When Ti2MnBe (space group Fm-3m) is calculated with r²SCAN, the energy of formation is -0.14 eV/atom.